Calculated properties

ordered In0.5Al0.5P [P-4m2], W at an interstitial site (W_i)
functional: r2SCAN with HSE06 band edges
remark: a lower state may be missing
lowest stable charge: 0.00 e

amorphous SiO2 surface with a free OH density of 1.4 nm⁻², one impact of a neutral 50 eV Ar atom, incident at 55° from the normal, on a line that passes 1.36 Å from O 3.6 Å below the top and 1.60 Å from O 4.2 Å below the top, slab at 0 K
functional: PBEsol on r2SCAN geometries
remark: not checked against measurements; a longer run might end differently; one trajectory, not a mean; a learned potential made the glass
lasting energy change (of the relaxed slab holding the Ar and whatever left it, at rest, over the untouched slab and the free projectile): 4.97 eV

bilayer of ZrSSe (S-Zr-Se from the bottom) on GaSe sliding from AbbA BaC to AbbA CbA stacking, stacking listed bottom to top, anions in uppercase, layers strained to a common in-plane lattice constant
functional: optB86b-vdW
remark: not checked against measurements
lattice constant: 3.741 Å
change in the electrostatic potential step (vacuum above minus below): 17.9 mV
switchable 2D polarization (half the magnitude of the change in the vertical dipole per area): 0.079 pC/m

aqueous Si–N bond breaking in Si(NH2)(OH)2–NH2 (model cluster for silicon nitride) by the HO2⁻ ion without breaking its O–O bond, extra explicit waters: 3, etchant: 1 M, mechanism: associative
functional: DLPNO-CCSD(T)/CBS//B3LYP-D4 plus ωB97M-V/SMD solvation
remark: this method missed its lab check
Gibbs energy of the reactant complex relative to the separated reactants (25 °C): 12.9 kJ/mol
Gibbs energy of the first transition state relative to the separated reactants (Si-O forms, 25 °C): 33.8 kJ/mol
Gibbs energy of the first intermediate relative to the separated reactants (adduct, 25 °C): 14.4 kJ/mol
Gibbs energy of the second transition state relative to the separated reactants (2 H transfers, 25 °C): 33.2 kJ/mol
Gibbs energy of the second intermediate relative to the separated reactants (adduct, 25 °C): -1.4 kJ/mol
Gibbs energy of the third transition state relative to the separated reactants (Si-N breaks, 25 °C): 11.0 kJ/mol

the gas-phase protolysis SiF2I2 + HI → SiFI3 + HF
functional: transition-state theory with Eckart tunneling on r2SCAN-D4//ωB97X-D3(BJ)
remark: the same calculation in ωB97M-V missed its lab check on rates
log10 of the rate constant in cm³ molecule⁻¹ s⁻¹ (100 °C, high-pressure limit): -36.9
log10 of the rate constant in cm³ molecule⁻¹ s⁻¹ (200 °C, high-pressure limit): -32.1
log10 of the rate constant in cm³ molecule⁻¹ s⁻¹ (300 °C, high-pressure limit): -28.9
log10 of the rate constant in cm³ molecule⁻¹ s⁻¹ (400 °C, high-pressure limit): -26.7

second intermediate in the aqueous oxidation of the Si-Si bond of Si(OH)3-SiH2PH2 (a cluster model of phosphorus-doped silicon) by peracetic acid, 3 further explicit waters, etchant at 1 mol/L, multistep oxidation; at this point: adduct
functional: ωB97M-V/SMD//B3LYP-D4
Si-Si Wiberg bond order (bond to the leaving group): 0.84
intrinsic atomic orbital charge on the central Si: 1.52 e
intrinsic atomic orbital charge on the leaving Si: 0.28 e

2H-MoS2 (P63/mmc) substitutionally doped with ruthenium to 7.7×10²⁰ cm⁻³ (4.17% of the molybdenum sites), layered bulk, q = 0 dopants in a periodic supercell, cell fixed at the host r2SCAN+rVV10 lattice, dopant site mm2, spin-orbit coupling not included
functional: r2SCAN on r2SCAN+rVV10 geometries
remark: not checked against measurements; another form is close in energy, and other methods may prefer it; one dopant per cell can't show mixed charge states
number of free carriers per dopant in the host's bands: 0.00

aqueous conversion of [WO2(C4H4O5)(OH)]⁻ (distorted octahedral, singlet, ligand bound by 1 alcohol O and 2 carboxyl O, protonated at carboxyl O) to [WO(C4H3O5)(OH)2]⁻ (octahedral, singlet, ligand bound by 1 alcohol O and 2 carboxyl O), balanced by liquid water; ligand, in any protonation state: L-malate
functional: r2SCAN-D4/SMD//B3LYP-D4 with no outer waters
remark: not checked against measurements
standard Gibbs energy change at 25 °C: -0.1 kJ/mol

SiGe:Be (F-43m, [Be] = 1.5×10²¹ cm⁻³, 6.25% of the Ge sublattice), neutral dopants arranged periodically in an ordered alloy, fixed undoped r2SCAN cell, without spin-orbit interaction
functional: r2SCAN meta-GGA
remark: not checked against measurements
dopant scattering potential for holes (rms matrix element times cell volume, between states 0.80 Å⁻¹ apart and 0.36 eV from the band edge): 100 eV Å³

2H-MoTe2 (P63/mmc) substitutionally doped with germanium to 5.4×10²⁰ cm⁻³ (2.08% of the tellurium sites), non-SOC calculation, bulk layered phase, ordered array of charge-neutral dopants, undoped lattice constants from r2SCAN+rVV10
functional: r2SCAN on r2SCAN+rVV10 geometries
remark: not checked against measurements; one dopant per cell can't show mixed charge states
number of free carriers per dopant in the host's bands: 0.00

CH3OH(ads) → CH3O(ads) + H(ads) on Mo(321) at a (CH3)3CN precoverage of 3.0 nm⁻², simulation cell of 1.67 nm² in the surface plane
functional: optB88-vdW//rev-vdW-DF2
remark: the same calculation in rev-vdW-DF2 missed its lab check on clean surfaces' barriers; the layer has a lower arrangement that the search missed; the search may have missed a lower arrangement of the layer; the clean surface's cell may differ in width
energy of the transition state less that on the clean surface, both relative to the gas: 0.17 eV

gas-phase ligand exchange Rh(MeCp)(chd) + AlCl3 → Rh(chd)Cl + Al(MeCp)Cl2, chd: 1,3-cyclohexadiene
functional: transition-state theory with Eckart tunneling on PBE0-D3(BJ)//ωB97X-D3(BJ)
remark: not checked against measurements; in ωB97M-V at 300 °C it's limited by the products' separation, so only an upper bound; one step's saddle wasn't found in DFT; overstated, as the saddle lies below the reactants
log10 of the rate constant in cm³ molecule⁻¹ s⁻¹ (100 °C, high-pressure limit): -26.4
log10 of the rate constant in cm³ molecule⁻¹ s⁻¹ (200 °C, high-pressure limit): -22.6
log10 of the rate constant in cm³ molecule⁻¹ s⁻¹ (300 °C, high-pressure limit): -20.1
log10 of the rate constant in cm³ molecule⁻¹ s⁻¹ (400 °C, high-pressure limit): -18.4

hexagonal La2O3 [P-3m1], Sr at the La position complexed with a missing O atom (SrLa–VO), charge 0, spin 1/2, on the O site with 6 La at a mean 2.73 Å, about Cs symmetry, nucleus: La with 7 O at 2.35 to 2.73 Å, 3.82 Å from the atom with the most spin, mean of 2 alike
functional: HSE06 hybrid DFT
net spin on the atom (in its Voronoi cell): 0.001 electrons

reaction of HF with Hf(OH)3–OHf(OH)3 (model compound for HfO2) that cleaves the Hf–O linkage in aqueous solution, 6 extra explicit H2O, [etchant] = 1 M, incoming ligand coordinates to the metal first
functional: PBE0-D3(BJ)/SMD//B3LYP-D4
remark: this method missed its lab check; the change with temperature is unreliable; the metal has fewer neighbors than in many solids, so may react far more easily than its film; the metal may hold too few waters; ωB97M-V's barriers on metals are below measured ones; forms with a further bridge, which can be much lower, were left out
log10 of the Eyring rate per bond in s⁻¹ (80 °C, 1 mol/L of etchant): 4.7

beta-Ga2O3, Be at the Ga position complexed with S at the O position (BeGa–SO), charge +1, at a 4-fold site of Ga and a 3-fold site of O, C1 symmetry, atom: the defect's Be, with 3 O and 1 S as neighbours
functional: r2SCAN meta-GGA
single-atom (Einstein) wavenumber (stiffest axis, with all other atoms held): 734 cm-1
single-atom (Einstein) wavenumber (middle axis, with all other atoms held): 659 cm-1
single-atom (Einstein) wavenumber (softest axis, with all other atoms held): 542 cm-1

ordered Hf0.5Zr0.5O2 [Pc], C at the O position complexed with C at the O position (CO–CO), polar orthorhombic phase, Hf and Zr in alternate (001) planes, charge -1, spin 1/2, on the O site with 2 Hf and 2 Zr at a mean 2.19 Å and the O site with 2 Hf and 2 Zr at a mean 2.19 Å, about C1 symmetry, nucleus: Hf with 6 O at 2.05 to 2.26 Å and 1 C at 2.33 Å, 3.57 Å from the atom with the most spin
functional: r2SCAN on HSE06 geometries
remark: this charge is never the stable one
net spin on the atom (in its Voronoi cell): 0.052 electrons

β-Si3N4(0001) (NH2: 6.0 nm⁻², NH: 6.0 nm⁻²), band of the C-C stretch of CH2 bonded to C and Si (mixed with the rock of CH3 bonded to C; C-C stretch of CH3 bonded to C; the lower in wavenumber of 2 such; one mode per cell) at the reacting site after the step N-H* + Si(nPr)Cl3 → N-Si(nPr)Cl2* + HCl, lateral cell size 1.5 nm²
functional: rev-vdW-DF2
remark: the product may have lower forms
mean length of the stretching bonds: 1.532 Å

2H-MoSe2 (P63/mmc) substitutionally doped with phosphorus to 3.2×10²⁰ cm⁻³ (1% of the selenium sites), non-SOC calculation, bulk layered phase, ordered array of charge-neutral dopants, undoped lattice constants from r2SCAN+rVV10
functional: LAK on r2SCAN+rVV10 geometries
remark: the same calculation in HSE06 missed its lab check
optical effective mass (undoped host with as many holes in rigid bands): 0.944 m_e
unscreened plasma energy (undoped host with as many holes in rigid bands): 0.687 eV

freestanding (100) film of cubic-phase CeO2 (fluorite, space group Fm-3m) with a thickness of 6 cation layers, lattice relaxed parallel to the surface, original as-cut areas, both faces bare
functional: r2SCAN+rVV10
remark: not checked against measurements
spacing between cation layers 1 and 2 (counted from the surface, mean of both faces): 2.699 Å
spacing between cation layers 2 and 3 (counted from the surface, mean of both faces): 2.753 Å
spacing between cation layers 3 and 4 (counted from the surface, mean of both faces): 2.704 Å

cadmium telluride CdTe, In at the Cd position complexed with a missing Te atom (InCd–VTe), charge +1, atom: In with 3 Te at 3.11 Å, part of the defect
functional: HSE06 ΔSCF on r2SCAN geometries
remark: such values missed their lab check, which had only other elements
core-level In 3d binding-energy shift (relative to In on Cd's site at charge +1): -0.74 eV

P-4m2 phase of GaAlAs2 in which silicon substitutes for 12.5% of the gallium atoms (1.4×10²¹ dopants per cm³), neutral dopants arranged periodically in an ordered alloy, fixed undoped r2SCAN cell, without spin-orbit interaction
functional: TASK on r2SCAN geometries
remark: not checked against measurements
calculated band gap of the undoped host: 1.993 eV

decomposition of surface-bound SiH2Br2 to surface-bound SiH2Br and Br on Si-terminated ZrSi2(021) (c < a < b)
functional: r2SCAN+rVV10//rev-vdW-DF2
remark: the same calculation in rev-vdW-DF2 missed its lab check; the saddle is mainly another motion than the bond's breaking
activation barrier from the adsorbed reactant: 0.21 eV
energy of the transition state relative to the gas-phase reactant: -0.32 eV

amorphous ternary oxide containing gallium and zinc in a mole ratio of 2 to 1, O atom (bonded to 2 Ga and 1 Zn at 1.82 to 1.92 Å), quenched structure 4, no defects
functional: r2SCAN with semicore states
remark: such values missed their lab check; a learned potential made the glass
quadrupole coupling C_Q of ¹⁷O: 4.47 MHz

Cu diffusion along the coincidence interface of Rh(111) with Si-terminated 3C-SiC(111), matched at 4:3 surface cells, rotated by 30°, SiC strained by 0.7% and 0.7%
functional: RPBE
remark: the same calculation in r2SCAN missed its lab check; an idealized interface
energy of the substitutional Cu above the most stable state of Cu there: 0.00 eV
energy of the pair of substitutional Cu and a vacancy on Rh sites above the most stable state of Cu there: 1.44 eV